DFT results

- La$_{2}$IrAuGa intermetallic (space group P2$_{1}$/m, no. 11): DFT (r2SCAN) electrons per atom (filled shells, Au 5d) 9.5, band centre from the Fermi level (filled shells, Au 5d) -4.89 eV, electrons per atom (filled shells, Ga 4s) 1.3, band centre from the Fermi level (filled shells, Ga 4s) -6.35 eV, electrons per atom (filled shells, Ga 4p) 2.1, band centre from the Fermi level (filled shells, Ga 4p) -2.82 eV
- strontium zinc silicide SrZnSi (space group P6$_{3}$/mmc, no. 194): DFT (r2SCAN) electrons per atom (filled shells, Zn 3d) 10, band centre from the Fermi level (filled shells, Zn 3d) -7.60 eV, electrons per atom (filled shells, Si 3p) 4.2, band centre from the Fermi level (filled shells, Si 3p) -2.07 eV
- lanthanum yttrium gold germanide LaYAu$_{2}$Ge$_{2}$ (space group P3m1, no. 156): DFT (r2SCAN) electrons per atom (filled shells, Au 5d) 9.5, band centre from the Fermi level (filled shells, Au 5d) -5.64 eV, electrons per atom (filled shells, Ge 4s) 1.4, band centre from the Fermi level (filled shells, Ge 4s) -9.15 eV, electrons per atom (filled shells, Ge 4p) 3.2, band centre from the Fermi level (filled shells, Ge 4p) -3.10 eV
- AgAu4Al (space group Cmmm): DFT (r2SCAN) electrons per atom (filled shells, Ag 4d) 9.9, band centre from the Fermi level (filled shells, Ag 4d) -4.47 eV, electrons per atom (filled shells, Au 5d) 9.7, band centre from the Fermi level (filled shells, Au 5d) -4.61 eV, electrons per atom (filled shells, Al 3p) 2.5, band centre from the Fermi level (filled shells, Al 3p) -4.22 eV
- scandium iron iridium boride Sc$_{2}$FeIr$_{5}$B$_{2}$ (space group P4/mbm, no. 127): DFT (r2SCAN) electrons per atom (filled shells, B 2p) 2.6, band centre from the Fermi level (filled shells, B 2p) -5.38 eV
- CsRbZrO3 (space group C2/c): DFT (r2SCAN) electrons per atom (filled shells, O 2p) 5.1, band centre from the valence band top (filled shells, O 2p) -1.20 eV
- calcium zinc germanide Ca$_{2}$ZnGe$_{3}$ (space group Pmm2, no. 25): DFT (r2SCAN) electrons per atom (filled shells, Zn 3d) 9.9, band centre from the Fermi level (filled shells, Zn 3d) -8.05 eV, electrons per atom (filled shells, Ge 4s) 1.5, band centre from the Fermi level (filled shells, Ge 4s) -9.18 eV, electrons per atom (filled shells, Ge 4p) 3.5, band centre from the Fermi level (filled shells, Ge 4p) -3.24 eV
- C$_{22}$H$_{34}$Co$_{2}$N$_{2}$O$_{20}$ (space group P$\bar{1}$, no. 2): r²SCAN+rVV10 electrons per atom (filled shells, C 2p) 2.4, band centre from the valence band top (filled shells, C 2p) -6.20 eV, electrons per atom (filled shells, O 2p) 4.8, band centre from the valence band top (filled shells, O 2p) -5.07 eV